Calculated properties

Si: the Si(001) surface with 1 Cl, 2 F and 1 H added, structure ef3617 by DFT (r2SCAN) → energy from the start -3.31 eV
SiC: 4H-SiC with 2 C and 1 O added, and 1 Si removed, structure ca16c4 by PBEsol → energy from the start -4.06 eV
HfO2: polar orthorhombic HfO2 with 1 C and 1 Zr added, and 1 Hf and 2 O removed, in charge state +2, structure 55b189 by PBEsol → energy from the start -0.64 eV